Calculated properties

Compound  Method  Hirshfeld charge on the less positive Si at the reaction site in the product [e]  Hirshfeld charge on the more positive Si at the reaction site in the product [e]
gas-phase insertion pathway from Si(CH3)4 + SiF2 to CH3Si(CH3)2SiF2CH3  ωB97X-D3(BJ)  0.29  0.40
the gas-phase insertion SiH(CH3)3 + SiF2 → CH3Si(CH3)2SiHF2  ωB97X-D3(BJ)  0.30  0.39